Computed values

La$_{3}$Sb$_{2}$N (Pnma) by r²SCAN+rVV10 -> shear modulus 32 GPa, Young's modulus E 80 GPa
Hf$_{8}$Cu$_{5}$Pb$_{2}$ (P4/mmm) by r2SCAN -> shear modulus 34 GPa, Young's modulus E 90 GPa